Q: What does optB86b-vdW give for a bilayer of BiTeI (Te-Bi-I from the bottom) on BiTeI (I-Bi-Te from the bottom) in AcB AcB stacking (sites lettered from the bottom, anions in capitals) (remark: not checked against measurements; sensitive to the choice of valence shells)?
A: The energy relative to AcB CbA stacking is -30.52 meV per unit cell and the vertical distance between the nearest atomic planes of adjacent layers is 2.943 Å.

Task: estimate the optB86b-vdW result for a bilayer of HfSSe (S-Hf-Se from the bottom) on HfSSe (Se-Hf-S from the bottom) in AcB BaC stacking (sites lettered from the bottom, anions in capitals) (remark: not checked against measurements; sensitive to the choice of valence shells).
Answer: energy relative to AcB CbA stacking 50.10 meV per unit cell and vertical distance between the nearest atomic planes of adjacent layers 3.496 Å

Q: What does r2SCAN+rVV10 give for a bilayer of BiTeCl (Te-Bi-Cl from the bottom) on BiTeCl (Cl-Bi-Te from the bottom) with its upper layer shifted 7/12 of the cell's long diagonal from AcB BaC stacking (sites lettered from the bottom, anions in capitals, AcB CbA is at 1/3) (remark: not checked against measurements)?
A: The energy relative to AcB CbA stacking is 4.95 meV per unit cell and the vertical distance between the nearest atomic planes of adjacent layers is 3.386 Å.